We ran r²SCAN+rVV10 on hexafluoroacetylacetone (enol) adsorbed on hydroxylated wurtzite ZnO(0001), with 5.6 bridging OH per nm² (undissociated, 0.92 molecules/nm²) (remark: the slab has an unscreened polarization field; a bond of the surface opens) and found that its shortest interfacial O-Zn bond, adsorbate O to substrate Zn is 2.18 angstrom, its shortest interfacial C-O bond, adsorbate C to substrate O is 1.35 angstrom, its shortest H-bond donated by the adsorbate (O–H···O, H···acceptor distance) is 1.96 angstrom, its largest change in C-O bond length on adsorption is 0.164 angstrom, its largest-magnitude change in C-C bond length on adsorption (signed) is 0.144 angstrom and its largest change in C-F bond length on adsorption is 0.038 angstrom.